DFT results

compound	symmetry	system	method	remark	result
CaTi3Bi4	Fmmm	-	mBEEF	-	density of electronic states g(E) within roughly 0.4 eV on either side of the Fermi level 0.472 states/eV per atom
Sc4Au2CuGa	R-3m	(11-20) facet, 9.4 Å film	HSE06	doubtful: it includes the strain energy of another functional's geometry	surface energy γ 1.24 J/m²